First-principles data

With HSE06-D3(BJ)//r2SCAN+rVV10, we obtain for the reaction O-MoCl4* + N2H4 → O-MoCl3(NHNH2)* + HCl (co-reactant's ligand exchange; following O-H* + MoCl5 → O-MoCl4* + HCl; the grafted Mo is bonded to one O of the surface) on α-cristobalite SiO$_2$(101) surface with a single-silanol density of 4.9 nm⁻² (1.63 nm² surface cell) (remark: not checked against measurements) a binding energy before reaction (negative if bound) of -1.67 eV, an energy of reaction between isolated reactants and isolated products of -0.66 eV, an energy of reaction from isolated reactants to isolated products, at the best site identified of -0.80 eV, an energy of the adsorbed products relative to the separated reactants, before desorption of -0.86 eV and a desorption energy of the gas-phase product of 0.20 eV.

With RPBE//r2SCAN+rVV10, we obtain for a neutral As atom on Si's site in clean 2×1 Si(001) with all top-layer sites occupied by arsenic (2.36 nm² surface cell) (remark: r2SCAN+rVV10 missed its lab check) a ΔE$_{seg}$ (L9 → L2), <0 favourable of 0.05 eV, an E$_{seg}$, 9th → 3rd layer, between dimer rows (negative if favorable) of 0.10 eV, a segregation energy from layer 9 to layer 3 (beneath a dimer row), negative if favorable of 0.04 eV, a ΔE(9→4) between dimer rows, negative when favorable of 0.07 eV, a ΔE$_{seg}$ (L9 → L4, sub-dimer-row site), <0 favourable of 0.07 eV and a segregation energy from layer 9 to layer 6, negative if favorable of 0.01 eV.

Calculations on the NbN/AlN/NbN stack in short circuit ((0001)-oriented wurtzite film, N-terminated (111) electrodes) (8 cation layers, rock-salt NbN strained to match the film, abrupt interfaces, single domain, layers numbered along the polarization direction) with r2SCAN+rVV10 (remark: not checked against measurements; an electrode reconstructed) yield a Bader charge averaged over the cations in cation plane 7 of 2.40 e and a Bader charge averaged over the cations in cation plane 8 of 2.40 e.

Calculations on a vacuum-separated HfO$_2$ (100) slab containing 5 cation planes and constructed from the antipolar orthorhombic structure (space group Pbca) (indexed with a = 10.0 Å, b = 5.2 Å, c = 5.0 Å, no adsorbates) with r2SCAN+rVV10 (remark: not checked against measurements) yield a bond length averaged over cation layer 1 counting inward from the surface with the higher vacuum level E$_{vac}$ of 2.075 Å, a bond length averaged over cation layer 2 counting inward from the surface with the higher vacuum level E$_{vac}$ of 2.129 Å, a bond length averaged over cation layer 3 counting inward from the surface with the higher vacuum level E$_{vac}$ of 2.133 Å, a bond length averaged over cation layer 4 counting inward from the surface with the higher vacuum level E$_{vac}$ of 2.137 Å and a bond length averaged over cation layer 5 counting inward from the surface with the higher vacuum level E$_{vac}$ of 2.056 Å.

With harmonic transition-state theory on RPBE//rev-vdW-DF2, we obtain for the reaction SiFCH3* → CH3* + SiF* on Si-terminated C49-TiSi2(021) (axes a < c < b) a base-10 logarithm of the forward reaction rate constant in s⁻¹ at 200 °C of -1.5, a base-10 logarithm of the forward reaction rate constant in s⁻¹ at 300 °C of 0.9, a base-10 logarithm of the forward reaction rate constant in s⁻¹ at 400 °C of 2.6 and a log10 k$_b$ (s⁻¹ per site, unit coverages) at 300 °C of -0.8.

With r2SCAN+rVV10, we obtain for the short-circuited Al(111)/Pca2_1-HfO$_2$(001)/Al(111) heterostructure (8 cation layers, mismatch taken up by straining the fcc Al, abrupt interfaces, no domain walls, P = 0 taken at cubic fluorite) (remark: this method missed its lab check; the electrode is strained by up to 7.3%; includes any change in the interface's bonding) an electron barrier change ΔΦ$_n$ upon polarization switching (away from the electrode minus toward it) of -0.05 eV, an electron barrier change ΔΦ$_n$ upon switching, scaled to the thick-film limit (polarization away from the electrode minus toward it) of -0.05 eV and an effective screening length of the electrodes of -0.004 Å.

With LDA, we obtain for 4H hexagonal CdTiO3 (stress-free) (remark: not checked against measurements; the 4H hexagonal cell's phonons weren't tested) an energy above the perovskite phase of 278.2 meV per formula unit.

With r2SCAN+rVV10//rev-vdW-DF2, we obtain for the surface reaction BH$_3$* → BH$_2$* + H* over Rh(111) in the presence of 1.3 adsorbed acac groups per nm² (1.57 nm² cell, acac: acetylacetonate) (remark: not checked against measurements; a bond is so stretched that an adsorbate may be little more than its pieces; the slab's lower magnetic state isn't used) a ΔE$_r$ (each adsorbed species calculated separately) of -0.14 eV.

Calculations on an isolated pair of neutral As and Os atoms (lowest electronic state found, relative to the separate atoms) with scalar-relativistic PBE0 (remark: not checked against measurements; lacks spin-orbit coupling, which matters here) yield a V(r = 1 Å) of 192.3 eV, a V(r = 1.1 Å) of 120.5 eV, a V(r = 1.2 Å) of 75.03 eV, a V(r = 1.3 Å) of 46.41 eV, a V(r = 1.4 Å) of 27.85 eV and a V(r = 1.5 Å) of 15.44 eV.

Calculations on the gas-phase reaction Ir(Me-amd)(CO)2 + NH3 → Ir(NH2)(CO)2 + HMe-amd (Me-amd: N,N'-dimethylacetamidinato) with PBE0-D3(BJ) (remark: not checked against measurements; the saddle lies below the separated products; the reactants first form a complex; the barrier from the reactants' complex may be much higher) yield an apparent enthalpy barrier of the single step at 298 K, relative to infinitely separated reactants of -23.1 kJ mol⁻¹ and a ΔS$_{act}$ at 298 K, 1 bar (one step, reactants at infinite separation) of -173 J/(mol K).

With r2SCAN, we obtain for wurtzite GaN doped with 8.33% Y on the cation sites ((0001)-oriented film at +1% biaxial strain, single Ga$_{44}$Y$_4$N$_{48}$ special quasirandom structure) (remark: not checked against measurements) a clamped static relative permittivity perpendicular to the c axis of 10.50 and an ε$_{zz}$ (static, z ∥ c) at constant strain of 11.90.

Calculations on the reaction SnH4(g) + H* → SnH3* + H2(g) (exchange with a surface group; the two bonds swap partners) at a surface Si atom that is rebonded to a step on H-covered Si(001)-2×1 with rebonded SB steps (4.73 nm² cell) with HSE06-D3(BJ)//r2SCAN+rVV10 with a CCSD(T) cluster correction (remark: not checked against measurements) yield a binding energy before reaction (negative if bound) of -0.33 eV, an energy of reaction between isolated reactants and isolated products of -0.54 eV, an energy of the adsorbed products relative to the separated reactants, before desorption of -0.57 eV and a desorption energy of the gas-phase product of 0.03 eV.

With HSE06 + Boltzmann transport with a constant mean free path, we obtain for WAl12 (Im-3) (r2SCAN structure) (remark: not checked against measurements) a three-axis-averaged transverse orbital Δρ/ρ(0) at Bℓ = 100 T nm (ℓ the mean free path) of 4.4 %, a three-axis-averaged transverse orbital Δρ/ρ(0) at Bℓ = 1000 T nm (ℓ the mean free path) of 100 %, a longitudinal orbital MR (three-axis average, field × mean free path = 100 T nm) of 2.7 % and a longitudinal orbital MR (three-axis average, field × mean free path = 1000 T nm) of 44 %.

Calculations on AlMe2(OiPr) adsorbed on amorphous Al2O3 with 7.2 OH per nm² (undissociated, 0.90 molecules/nm²) with r2SCAN+rVV10 (remark: not checked against measurements; one small patch, and a learned potential made the glass; counts from the monomer, though the vapour can be largely dimers; the surface is metastable, as it has a lower form; a bond of the surface opens) yield an E$_{slab}$+ads − E$_{slab}$ − E$_{ads}$,free of -2.58 eV.

With r2SCAN with HSE06 band edges, we obtain for Mo on Nb's site in B-Nb2O5 (C2/c) a 0–0 transition energy for hole capture starting from charge state 0 of 3.14 eV, a lattice relaxation energy for hole capture by the 0 charge state of 0.77 eV, a ⟨ħω⟩ (h⁺ capture, initial q = 0) of 82 meV, a Huang–Rhys factor S (lower bound, hole capture, q = 0) of 9.3, a crossing-point barrier for nonradiative multiphonon hole capture by the center in charge state 0 of 1.83 eV and a photoluminescence linewidth at 300 K for recombination of a valence-band hole with the defect in charge state 0 of 0.62 eV.

With r2SCAN, we obtain for the $\mathrm{Mg_{Zn}}$–$\mathrm{Si_{Ga}}$ complex in ZnGaInO$_4$ (P2/m, No. 10) (Ga/Zn row ordering, q = +1) an atoms-in-molecules (AIM) charge of one oxygen atom 0.8 Å from the defect's center of -1.57 e, an atoms-in-molecules (AIM) charge of one oxygen atom 2.3 Å from the defect's center of -1.49 e, an atoms-in-molecules (AIM) charge of one oxygen atom 2.4 Å from the defect's center of -1.49 e, an atoms-in-molecules (AIM) charge of one oxygen atom 2.5 Å from the defect's center of -1.34 e, an atoms-in-molecules (AIM) charge of one oxygen atom 2.6 Å from the defect's center of -1.37 e and an atoms-in-molecules (AIM) charge of one oxygen atom 2.8 Å from the defect's center of -1.34 e.

With r2SCAN, we obtain for the $\mathrm{Be_{Ga}}$–$\mathrm{H_{i}}$ complex in monoclinic Ga$_2$O$_3$ (charge +1, at a 4-fold site of Ga, C1 symmetry, atom: the defect's H, with 1 O as neighbours) (remark: a nearby empty level may soften the modes too much) a highest local vibrational mode (LVM) frequency with only this atom allowed to move of 3546 cm^-1, an Einstein wavenumber along the intermediate principal axis (all other atoms fixed) of 967 cm^-1 and an Einstein wavenumber along the softest principal axis (all other atoms fixed) of 581 cm^-1.

Calculations on PbInRh$_3$S$_2$ (R$\bar{3}$m, No. 166) (r2SCAN-optimized geometry) with r2SCAN+SOC + Boltzmann transport with a constant relaxation time (remark: the same calculation in r2SCAN missed its lab check on Hall coefficients for a constant mean free path; a component's sign depends on the scattering that is assumed; so anisotropic that a polycrystal's value can lie far from the mean) yield a weak-field ordinary Hall coefficient at 295 K with the magnetic field along the a axis of 43.2 ×10⁻¹⁰ m³/C, a low-field ordinary R$_H$ (295 K, H ∥ c) of 18.1 ×10⁻¹⁰ m³/C and an orientation-averaged normal Hall coefficient at 295 K (low field, negative for n-type conduction) of 34.8 ×10⁻¹⁰ m³/C.

With RPBE, we obtain for adsorbed Rh cluster of size n = 2 on Ag(111) (lowest-energy structure found, unreacted with the surface) (remark: the same calculation in r2SCAN+rVV10 missed its lab check) an E$_b$ = [n E$_{adatom}$/slab − E$_{cluster}$/slab − (n − 1) E$_{slab}$]/n of 0.65 eV, a dissociation energy for loss of one atom as an isolated adatom of 1.29 eV, an energy per metal atom referenced to the bulk phase of the metal of 2.09 eV and an E$_b$ = (E$_{slab}$ + n E$_{atom}$ − E$_{cluster}$/slab)/n of 2.90 eV.

With r2SCAN+rVV10 on rescaled rev-vdW-DF2 geometries, we obtain for N in place of one Si atom 4.9 Å below the Ni/Si-terminated NiSi(111) surface (axes b < a < c) (remark: the same calculation in rev-vdW-DF2 missed its lab check on pure metals) a substitution energy of N for Si (N referenced to gas-phase NH$_3$ minus 3/2 H$_2$, Si to solid Si) of 4.04 eV.

Calculations on a Si dangling bond (backed by three Si, a centre of the Pb family) near the interface of SiO2 on Si(110) (0.8 Å into the Si from interface 2, total charge 0, reaction: Si• + H2 → Si-H + H) with LC-ωPBE (remark: one path at one site in one model; the released atom ends up bonded, not free; the same calculation in HSE06 missed its lab check) yield a relative energy of the initial state (zero: separated neutral dangling bond and H$_2$ gas molecule) of 0.24 eV, an E$_{TS}$ relative to neutral DB + H$_2$(g) of 1.51 eV, a relative energy of the final state (zero: separated neutral dangling bond and H$_2$ gas molecule) of 1.00 eV and a reaction energy at infinite separation of reactants and products of 1.08 eV.

Calculations on C substituting for Si at the coincidence interface of C54 TiSi2(001) with Si-terminated 3C-SiC(111) (one solute atom per 0.59 nm², matched at 3:7 surface cells, rotated by 10.7°, SiC strained by 1.6% and 1%, with a the shortest axis and c the longest) with r2SCAN (remark: this method missed its lab check; an idealized interface, with no sites tried inside the SiC) yield a ΔW$_{sep}$ per solute atom (Rice-Wang), solute on the TiSi$_2$ fracture surface, negative for embrittlement of -0.23 eV and a ΔW$_{sep}$ (solute on the TiSi$_2$ fracture surface) of -0.06 J/m².

With PBEsol ΔSCF on HSE06 geometries, we obtain for a C atom (bonded to 3 Si at 1.81 to 1.85 Å; 1.6 Å from the defect's centre; 0.9 Å into the 4H-SiC from the interface at the C face (000-1) of 4H-SiC) at interstitial H (charge -1; 0.7 Å into the amorphous SiO2 from the interface at the C face (000-1) of 4H-SiC) in a stack of nitrided SiO$_2$/4H-SiC (polar faces) (remark: atoms' shifts narrowly missed their lab check; one small model of the interface; the H stays a proton, with its electrons on the stack's own atoms) a ΔE$_B$(C 1s) relative to the mean E$_B$ inside the 4H-SiC without the defect of -1.24 eV, an initial-state C 1s CLS vs. the mean line of the defect-free 4H-SiC interior of -1.29 eV and a C 1s binding energy shift due to final-state effects, relative to the average inside the 4H-SiC with the defect absent of 0.05 eV.

Calculations on the gas-phase reaction WO(OiPr)4 → WO(OH)(OiPr)3 + propene with ωB97M(2)//PBE0-D3(BJ) (remark: not checked against measurements) yield a one-step activation enthalpy at 298 K of 217.6 kJ mol⁻¹.

With a collision-limit estimate on r2SCAN-D4//PBE0-D3(BJ), we obtain for the gas-phase reaction Mn(triaz)2 → Mn(triaz) + triaz (triaz: 1,3-diisopropyltriazenido) (remark: not checked against measurements) a log10 of the upper limit to the high-pressure-limit rate constant (s⁻¹) at 200 °C of -18.8, a log10 of the upper limit to the high-pressure-limit rate constant (s⁻¹) at 300 °C of -11.8 and a log10 of the upper limit to the high-pressure-limit rate constant (s⁻¹) at 400 °C of -6.9.

Calculations on the reaction Hf(NMe2)4 → C8H23HfN4* + H* (by C-H scission; Hf(NMe2)4 = tetrakis(dimethylamido)hafnium) at a full inhibitor layer of butylphosphonic acid (bound by BuPO3H2 → PC4H10O3* + ½ H2; 5.4 per nm²) on bare W(110) (1.48 nm² cell, gas at 10 Pa) with transition-state theory on r2SCAN+rVV10 (remark: not checked against measurements; a structure isn't fully relaxed; from a constrained structure, not a true saddle; with estimated vibrations) yield a lg(A/s⁻¹) for the forward reaction of the adsorbed reactant, T = 250 °C of 8.5 and a log10 of the first-order rate constant for reaction of the adsorbed species, in s⁻¹, at 250 °C of -68.7.

Calculations on $\mathrm{Ta_{i}}$ in α-GaN (lowest-energy configuration for each charge state) with DD-r2SCAN (remark: the same atoms are lower as another defect; not checked against measurements) yield a relaxation volume ΔV$_{rel}$ of the +3 charge state, Fermi energy at the valence band edge of 22.3 Å3, a V$_{rel}$ (q = +3, E$_F$ = CBM) of 40.4 Å3, a change in formation energy per unit tensile biaxial strain in the (001) plane for charge state +3 with the Fermi level at the valence band maximum of -557 meV/%, a rate of change of the formation energy with uniaxial-stress tensile strain along [100], q = +3, Fermi energy at the valence band edge, lowest value over orientations of -195 meV/% and a max ∂E$_{form}$/∂ε for [100] uniaxial stress, tension positive, maximum taken over orientations, charge state q = +3, ε$_F$ = VBM of -184 meV/%.

Calculations on one Al atom on free-standing monolayer 1T-PtSe2 with one Se vacancy in the upper face with rev-vdW-DF2 on r2SCAN+rVV10 geometries (remark: the same calculation in r2SCAN+rVV10 missed its lab check; may not be converged) yield an E$_{ads}$ at the most favorable site, referenced to the isolated atom, positive for binding of 4.27 eV, a transition-state energy relative to the isolated atom, for passage through the sheet of -1.89 eV, a ΔE$_{min}$ (ref. adatom on pristine sheet) of -2.39 eV and an energy change from an adatom on the pristine sheet to the transition state for crossing the sheet of -0.01 eV.

With B3LYP-D4/C-PCM with 12 explicit outer waters, we obtain for [MnO$_3$(OH)]- in aqueous media (tetrahedral, doublet) (remark: a relaxation didn't converge) a Mn–oxo bond length (avg.) of 1.609 Å, an average Mn–O(hydroxide) bond length of 1.756 Å, a ⟨n$_{HB}$⟩ donated to outer-shell waters of 1 and a mean number of hydrogen bonds donated to the solute by outer-shell water molecules of 5.

With ωB97M-V//ωB97X-D3(BJ), we obtain for the gas-phase oxidative addition of Si$_2$H$_6$ to RhCl(CO) to form Rh(SiH$_3$)$_2$Cl(CO) (remark: this method missed its lab check on transition metals' reaction enthalpies) a H(products) − H(reactants) at 298 K of -224.5 kJ mol⁻¹, a reaction Gibbs free energy (T = 100 °C, p = 1 bar) of -167.0 kJ mol⁻¹, a reaction Gibbs free energy (T = 200 °C, p = 1 bar) of -151.3 kJ mol⁻¹, a reaction Gibbs free energy (T = 300 °C, p = 1 bar) of -135.8 kJ mol⁻¹ and a reaction Gibbs free energy (T = 400 °C, p = 1 bar) of -120.3 kJ mol⁻¹.

With r2SCAN + T-matrix and Boltzmann transport, we obtain for $\mathrm{As_{Mg}}$ in MgO (Fm$\bar{3}$m, No. 225) ([defect] = 1×10²⁰ cm⁻³, q = +1, ignoring scattering from mobile carriers) (remark: this method missed its lab check on dopants that give free carriers; the defect's scattering is probably a little low) a phonon thermal conductivity at 300 K with defect-induced force-constant changes but no mass difference of 47.4 W/m·K.

With r2SCAN-D4//rev-vdW-DF2, we obtain for solid Ga(iPr-guan)(NMe2)2 (molecular crystal, sp. gr. P21/c, Z(primitive) = 4) (remark: the same calculation in rev-vdW-DF2 missed its lab check on differences between like compounds) an electronic energy change on sublimation (no vibrational terms) of 108.2 kJ mol⁻¹, an estimated sublimation enthalpy ΔH$_{sub}$ at 298 K (static ΔE$_{sub}$ − 2RT) of 103.3 kJ mol⁻¹ and a change in D4 dispersion energy on sublimation (static, gas minus crystal) of 68.4 kJ mol⁻¹.